First-principles data

| Formula | Symmetry | Case | Functional | Remark | Result |
|---|---|---|---|---|---|
| (010)-oriented Cs2BaCd2O4 surface | C2/m, no. 12 | 5.9 Å thick film | rVV10 | - | theoretical smallest direct gap 1.593 eV |
| (110)-oriented Ta2SnO6 surface | C2/m, no. 12 | 10.6 Å thick film | BEEF-vdW | - | ionization energy 7.45 eV |
| SrAl12 | I4/mmm, no. 139 | neutral vacant Al site (site 3 of 3), 52-site supercell | HSE06 | - | density of states within about 0.4 eV of the Fermi level 0.362 states/eV per atom |
| Ba2PdAu3Zn4 | P-4m2 | Ga substituting for Au (4-fold site), 1 in 12 | r2SCAN+SOC | - | density of states within about 0.4 eV of the Fermi level 0.443 states/eV per atom |
| (10-10)-oriented YCuPb surface | P63mc, no. 186 | 3.9 Å thick film | HSE06 | doubtful: it includes the strain energy of another functional's geometry | surface energy 1.17 J/m² |
| FrKScAgCl6 | F-43m, no. 216 | - | TPSS | - | hole mass (harmonic mean over directions) 0.960 m_e |
| (11-20)-oriented Sr2Au2PAs surface | P-6m2, no. 187 | 6.6 Å thick film | r2SCAN+SOC | doubtful: it includes the strain energy of another functional's geometry | surface energy 0.89 J/m² |
| MgTe2 | Pnnm | (010) surface, 10.6 Å film | HISS+SOC | - | ionization energy 5.36 eV |